First-principles data

Fe diffusion via vacancies in CoSi2 (Fm-3m) (on Co's site, paired with a vacancy of Co) was studied in DFT (r2SCAN), where its Bader charge of Fe (in the lowest state) equals -0.91 e, its magnetic moment of Fe (in the lowest state) equals 0 μB, its relaxation volume (in the lowest state) equals -2.9 Å³ and its shortest Fe-Si distance (in the lowest state) equals 2.26 Å. Within DFT (r2SCAN), Fe diffusion via vacancies in RuSi (Pm-3m) (on Ru's site, paired with a vacancy of Ru) is found to have a Bader charge of Fe (at the transition state) of -0.32 e, a magnetic moment of Fe (at the transition state) of 0.75 μB, a relaxation volume (at the transition state) of -1.6 Å³, a shortest Fe-Si distance (at the transition state) of 2.40 Å and a shortest Fe-Ru distance (at the transition state) of 2.82 Å. Within DFT (r2SCAN), Fe diffusion via vacancies in ScAl (Pm-3m) (on Al's site, paired with a vacancy of Al) is found to have a Bader charge of Fe (in the lowest state) of -1.72 e, a magnetic moment of Fe (in the lowest state) of 2.01 μB, a relaxation volume (in the lowest state) of -8.8 Å³, a shortest Fe-Sc distance (in the lowest state) of 2.77 Å and a shortest Fe-Al distance (in the lowest state) of 3.15 Å. Fe diffusion via vacancies in TiC (Fm-3m) (on C's site, paired with a vacancy of C) was studied in DFT (r2SCAN), where its Bader charge of Fe (in the lowest state) equals -0.79 e, its magnetic moment of Fe (in the lowest state) equals 1.47 μB, its relaxation volume (in the lowest state) equals 11.3 Å³, its shortest Fe-Ti distance (in the lowest state) equals 2.09 Å and its shortest Fe-C distance (in the lowest state) equals 2.21 Å.